electron-impact ion-pair formation from gas-phase Nb(OH) giving Nb⁺ + OH⁻ / ωB97M-V//ωB97X-D3(BJ) (remark: not checked against measurements; an atom's spin-orbit lowering may be too small) / Eth (thermochemical, 0 K) 9.59 eV
the gas-phase dissociative ionization e⁻ + Mo(O)MeCl → MoMeCl⁺ + O + 2 e⁻ / r2SCAN-D4//ωB97X-D3(BJ) (remark: not checked against measurements) / Eth (thermochemical, 0 K) 14.81 eV
the gas-phase dissociative ionization e⁻ + SiBr3 → SiBr2 + Br⁺ + 2 e⁻ / r2SCAN-D4//ωB97X-D3(BJ) (remark: not checked against measurements) / Eth (thermochemical, 0 K) 14.30 eV
electron-impact dissociative attachment of WOCl4(AsH3) gas forming WCl4(AsH3) and O⁻ / B2GP-PLYP-D3(BJ)//ωB97X-D3(BJ) (remark: not checked against measurements) / Eth (thermochemical, 0 K) 4.73 eV
gas-phase ion-pair formation e⁻ + SiF3(StBu) → SiF3⁻ + StBu⁺ (rearranged) + e⁻ / PBE0-D3(BJ)//ωB97X-D3(BJ) (remark: not checked against measurements) / Eth (thermochemical, 0 K) 7.96 eV
electron-impact dissociative attachment of PdCl2 gas forming PdCl and Cl⁻ / ωB97M-V//ωB97X-D3(BJ) (remark: not checked against measurements) / Eth (thermochemical, 0 K) -1.51 eV
gas-phase dissociative ionization e⁻ + SnH3(OiPr) → SnH2(OiPr)⁺ + H + 2 e⁻ / B2GP-PLYP-D3(BJ)//ωB97X-D3(BJ) (remark: not checked against measurements) / Eth (thermochemical, 0 K) 10.12 eV
gas-phase dissociative ionization e⁻ + GaMe3(NCMe) → GaMe3⁺ + MeCN + 2 e⁻, NCMe: acetonitrile / r2SCAN-D4//ωB97X-D3(BJ) (remark: not checked against measurements) / Eth (thermochemical, 0 K) 8.82 eV
gas-phase dissociative electron attachment e⁻ + TiCpCl → TiCl + Cp⁻ / ωB97M-V//ωB97X-D3(BJ) (remark: not checked against measurements) / Eth (thermochemical, 0 K) 2.81 eV
TiCl4⁻ + PH3⁺ ion-pair channel of gas-phase TiCl4(PH3) under electron impact / PBE0-D3(BJ)//ωB97X-D3(BJ) (remark: not checked against measurements) / Eth (thermochemical, 0 K) 7.13 eV
the gas-phase dissociative electron attachment e⁻ + BH2F → BH2⁻ + F / r2SCAN-D4//ωB97X-D3(BJ) (remark: not checked against measurements; a ground state's spin is unsure) / Eth (thermochemical, 0 K) 6.63 eV
the gas-phase ion-pair formation e⁻ + SiH2F → SiH2⁺ + F⁻ + e⁻ / B2GP-PLYP-D3(BJ)//ωB97X-D3(BJ) (remark: not checked against measurements) / Eth (thermochemical, 0 K) 10.98 eV
gas-phase dissociative ionization e⁻ + HfCl4(NCMe) → HfCl4⁺ + MeCN + 2 e⁻, NCMe: acetonitrile / r2SCAN-D4//ωB97X-D3(BJ) (remark: not checked against measurements) / Eth (thermochemical, 0 K) 11.93 eV
gas-phase dissociative ionization e⁻ + AsH(vinyl) → As(vinyl)⁺ + H + 2 e⁻ / CCSD(T)//ωB97X-D3(BJ) (remark: not checked against measurements) / Eth (thermochemical, 0 K) 11.21 eV
gas-phase dissociative ionization e⁻ + GaHMe2 → GaHMe⁺ + CH3 + 2 e⁻ / ωB97M-V//ωB97X-D3(BJ) (remark: not checked against measurements) / Eth (thermochemical, 0 K) 9.62 eV
gas-phase dissociative electron attachment e⁻ + SnMe(OMe) → SnMe⁻ + OCH3 / PBE0-D3(BJ)//ωB97X-D3(BJ) (remark: not checked against measurements) / Eth (thermochemical, 0 K) 2.25 eV
gas-phase dissociative ionization e⁻ + CuCp2 → CuCp⁺ + Cp + 2 e⁻ / PBE0-D3(BJ)//ωB97X-D3(BJ) (remark: not checked against measurements) / Eth (thermochemical, 0 K) 9.52 eV
the gas-phase ion-pair formation e⁻ + TiO(OH) → TiO⁺ + OH⁻ + e⁻ / B2GP-PLYP-D3(BJ)//ωB97X-D3(BJ) (remark: not checked against measurements) / Eth (thermochemical, 0 K) 9.63 eV
gas-phase dissociative ionization e⁻ + Cu(allyl)2 → Cu(allyl)⁺ + allyl + 2 e⁻ / r2SCAN-D4//ωB97X-D3(BJ) (remark: not checked against measurements) / Eth (thermochemical, 0 K) 9.10 eV
Ru(CO)2⁻ + C2H4⁺ ion-pair channel of gas-phase Ru(C2H4)(CO)2 under electron impact / B2GP-PLYP-D3(BJ)//ωB97X-D3(BJ) (remark: not checked against measurements) / Eth (thermochemical, 0 K) 10.55 eV
electron-impact dissociative attachment of IrO3 gas forming IrO2 and O⁻ / ωB97M-V//ωB97X-D3(BJ) (remark: not checked against measurements) / Eth (thermochemical, 0 K) 2.63 eV
dissociative ionization of gas-phase CoBr(CO)2 by electron impact to give Co(CO)2⁺ + Br + 2e⁻ / B2GP-PLYP-D3(BJ)//ωB97X-D3(BJ) (remark: not checked against measurements) / Eth (thermochemical, 0 K) 10.21 eV
gas-phase dissociative electron attachment e⁻ + AlMe2(nPr) → AlMe2⁻ + nPr / CCSD(T)//ωB97X-D3(BJ) (remark: not checked against measurements) / Eth (thermochemical, 0 K) 2.37 eV
gas-phase dissociative ionization e⁻ + InMe3(thf) → InMe3 + THF⁺ + 2 e⁻, thf: tetrahydrofuran / B2GP-PLYP-D3(BJ)//ωB97X-D3(BJ) (remark: not checked against measurements) / Eth (thermochemical, 0 K) 9.96 eV